DFT results

Calculations on InSn₂Te₂I [Cmcm] with r²SCAN+rVV10 yield an enthalpy of formation of -0.33 eV/atom.
With the study of doping limits (r²SCAN+rVV10, against HSE06's band edges), we obtain for ordered Ga₀.₂₅Al₀.₇₅Sb [R3m] a depth of the n-type pinning level below the bottom of the conduction band of -0.15 eV and a p-type Fermi-level pinning energy above the valence-band maximum of -0.59 eV.
Calculations on Ta6Au2C3 [R-3m] with DFT-r2SCAN yield a theoretical density of 15.77 g/cm3, a formation energy with respect to competing phases of 31 meV per atom, a cohesive energy E_c of 7.53 eV/atom and an electronic density of states at the Fermi level N(E_F) of 0.46 per eV per atom.
Calculations on AgIn₅Hf₂(BO₃)₈ [P1̄] with DFT-r2SCAN yield an enthalpy of formation of -2.46 eV/atom.
With DFT-r2SCAN, we obtain for RaSn₂O₅ (100) [C2/c] a VBM depth below vacuum (semi-local functional) of 3.57 eV and an E_vac − E_CBM (semilocal DFT) of 1.53 eV.
With r²SCAN+rVV10, we obtain for K₆YZr₄Se₁₀ [P1̄] a theoretical density of 4.26 g/cm3, a formation energy with respect to competing phases of 126 meV per atom and a cohesive energy E_c of 4.41 eV/atom.
Calculations on Sr₁₄Mg₂₇Sb₂₈ [P3] with DFT-r2SCAN yield a theoretical density of 4.14 g/cm3, a formation energy with respect to competing phases of 28 meV per atom, a cohesive energy E_c of 2.98 eV/atom and an electronic density of states at the Fermi level N(E_F) of 0.20 per eV per atom.
With DFT-r2SCAN, we obtain for ScIrO₄ (100) [P2₁/c] a surface energy γ of 1.15 J/m².